* trigonal SrMg$_{2}$As$_{2}$(10$\bar{1}$1) slab (P$\bar{3}$m1), slab thickness = 6.8 Å: DFT (LDA) (remark: doubtful: it includes the strain energy of another functional's geometry) surface energy γ 0.7 J m⁻²
* orthorhombic MoAl$_{2}$(001) slab (Cmcm), slab thickness = 5.5 Å: SCAN+rVV10 (remark: doubtful: it includes the strain energy of another functional's geometry) surface energy γ 2.6 J m⁻²
* monoclinic sodium nickelate(010) slab (P2$_{1}$/c), slab thickness = 4.5 Å: PBEsol+U+SOC (remark: doubtful: it includes the strain energy of another functional's geometry) surface energy γ 1.2 J m⁻²
* tetragonal Zr$_{2}$TaSi$_{2}$(100) slab (P4/mbm), slab thickness = 13.7 Å: r2SCAN+SOC (remark: doubtful: it includes the strain energy of another functional's geometry) surface energy γ 2.7 J m⁻²
* tetragonal Pd$_{2}$Au$_{2}$Bi(100) slab (P4/mbm), slab thickness = 3.6 Å: r2SCAN+SOC (remark: doubtful: it includes the strain energy of another functional's geometry) surface energy γ 1.1 J m⁻²
* tetragonal Ti$_{2}$Pt$_{2}$Pd(100) slab (P4/mbm), slab thickness = 3.6 Å: DFT (LDA) (remark: doubtful: it includes the strain energy of another functional's geometry) surface energy γ 2.3 J m⁻²
* Ba2Cu3BiO6 (P4/mmm), (101) surface, 7.3 Å film: DFT (r2SCAN) surface energy γ 0.8 J m⁻²
* Rh4Ni5 (I4/mmm), (100) surface, 15.5 Å film: DFT (r2SCAN) surface energy γ 2.5 J m⁻²
* hexagonal BaPd$_{2}$Ga(10$\bar{1}$0) slab (P6$_{3}$/mmc), slab thickness = 7.6 Å: hybrid DFT (HSE06) (remark: doubtful: it includes the strain energy of another functional's geometry) surface energy γ 1.0 J m⁻²
* monoclinic V$_{4}$Rh(001) slab (C2/m), slab thickness = 10.5 Å: hybrid DFT (HSE06) (remark: doubtful: it includes the strain energy of another functional's geometry) surface energy γ 3.0 J m⁻²
* clinopyroxene SrCoGe$_{2}$O$_{6}$(001) slab, slab thickness = 7.9 Å: rigid-ion Morse (force field) surface energy γ 1.1 J m⁻²
* hexagonal Ti$_{2}$ZnAl$_{3}$(10$\bar{1}$0) slab (P6$_{3}$/mmc), slab thickness = 13.3 Å: PET-OMAD-S (machine-learned potential) surface energy γ 1.7 J m⁻²
* trigonal Ba$_{2}$SrS$_{3}$(10$\bar{1}$0) slab (P$\bar{3}$m1), slab thickness = 15.2 Å: DFT (LDA) (remark: doubtful: it includes the strain energy of another functional's geometry) surface energy γ 1.0 J m⁻²
* monoclinic InAlBSb$_{3}$(010) slab (Cm), slab thickness = 6.2 Å: DFT (r2SCAN) surface energy γ 0.6 J m⁻²
* CsCl-type potassium fluoride(110) slab, slab thickness = 9.0 Å: DFT (LDA) (remark: doubtful: it includes the strain energy of another functional's geometry) surface energy γ 0.4 J m⁻²
* rhombohedral Mg$_{3}$VRh$_{4}$(10$\bar{1}$0) slab (R$\bar{3}$m), slab thickness = 5.0 Å: HISS (remark: doubtful: it includes the strain energy of another functional's geometry) surface energy γ 2.1 J m⁻²
* tetragonal LuAgTe$_{2}$(101) slab (P$\bar{4}$2$_{1}$m), slab thickness = 7.7 Å: DFT (PBEsol) surface energy γ 0.5 J m⁻²
* monoclinic TiSnS$_{4}$(001) slab (P2$_{1}$/c), slab thickness = 12.2 Å: hybrid DFT (HSE06) (remark: doubtful: it includes the strain energy of another functional's geometry) surface energy γ -0.5 J m⁻²
* tetragonal Ba$_{3}$Y$_{2}$O$_{6}$(101) slab (I4/mmm), slab thickness = 8.5 Å: DFT (LDA) (remark: doubtful: it includes the strain energy of another functional's geometry) surface energy γ 0.8 J m⁻²
* tetragonal BeCN$_{2}$(100) slab (I$\bar{4}$m2), slab thickness = 5.9 Å: DFT (PBEsol) surface energy γ 0.5 J m⁻²
* hexagonal Ti$_{4}$C$_{2}$SSe(11$\bar{2}$0) slab (P$\bar{6}$m2), slab thickness = 8.0 Å: BEEF-vdW (remark: doubtful: it includes the strain energy of another functional's geometry) surface energy γ 2.0 J m⁻²
* monoclinic Sr$_{2}$PdIn$_{2}$(010) slab (C2/m), slab thickness = 8.8 Å: DFT (PBEsol) surface energy γ 0.8 J m⁻²
* orthorhombic Zr$_{5}$FePt$_{2}$(100) slab (Pbam), slab thickness = 3.6 Å: hybrid DFT (HSE06) (remark: doubtful: it includes the strain energy of another functional's geometry) surface energy γ 1.5 J m⁻²
* MgZrSb (I4/mmm), (001) surface, 14.7 Å film: PET-OMat-S (machine-learned potential) surface energy γ 0.5 J m⁻²
* tetragonal Cd$_{3}$Hg$_{2}$S$_{4}$Se(100) slab (I$\bar{4}$m2), slab thickness = 8.3 Å: DFT (LDA) (remark: doubtful: it includes the strain energy of another functional's geometry) surface energy γ 0.4 J m⁻²
* trigonal AuNiBi$_{2}$(10$\bar{1}$0) slab (P$\bar{3}$m1), slab thickness = 15.0 Å: HSEsol+SOC (remark: doubtful: it includes the strain energy of another functional's geometry) surface energy γ 0.6 J m⁻²
* trigonal PtCu$_{2}$(11$\bar{2}$0) slab (P$\bar{3}$m1), slab thickness = 8.0 Å: HSE12s (remark: doubtful: it includes the strain energy of another functional's geometry) surface energy γ 1.8 J m⁻²
* TaRu2Fe (Fm-3m), (110) surface, 8.6 Å film: DFT (LDA) (remark: doubtful: it includes the strain energy of another functional's geometry) surface energy γ 3.1 J m⁻²
* rhombohedral Ag$_{8}$Cu(0001) slab (R$\bar{3}$), slab thickness = 13.8 Å: r2SCAN+SOC (remark: doubtful: it includes the strain energy of another functional's geometry) surface energy γ 0.9 J m⁻²
* orthorhombic Ta$_{2}$WMo$_{2}$(010) slab (Fmm2), slab thickness = 4.6 Å: EAM (force field) surface energy γ 2.2 J m⁻²
* rhombohedral Na$_{2}$Li$_{2}$SrP$_{2}$(11$\bar{2}$0) slab (R$\bar{3}$m), slab thickness = 8.8 Å: HSE12s (remark: doubtful: it includes the strain energy of another functional's geometry) surface energy γ 0.7 J m⁻²
* rhombohedral AcTlSe$_{2}$(11$\bar{2}$0) slab (R$\bar{3}$m), slab thickness = 4.5 Å: DFT (PBEsol) surface energy γ 0.5 J m⁻²